Calculated properties

Calculations on the reaction HfCp(NMe2)3 → Hf(C5H5)(NMe2)2* + NMe2* (HfCp(NMe2)3 = (cyclopentadienyl)tris(dimethylamido)hafnium) at a full inhibitor layer of C6H6 (bound by C6H6 → C6H6*; 2.5 per nm²) on bare Ru(0001) (1.57 nm² cell) with r2SCAN+rVV10 (remark: not checked against measurements; includes a rearrangement of the surface; the inhibitors move aside, over an unknown barrier) yield an apparent barrier (transition state vs. separated reactants) of 1.91 eV, an activation energy from the adsorbed state of 2.74 eV and a transition-state destabilization by the inhibitor (positive if raised), inhibited minus uninhibited surface at their respective best sites of 4.40 eV.